Calculated properties

Compound  Space group  Method  Remark  Enthalpy of mixing ΔH_mix from the P6/mmm end members VB₂ and MoB₂ [meV/atom]
Mo₂VB₆  R3̄m  PBE  doubtful: the cell and its end members may not have kept one structure  7.473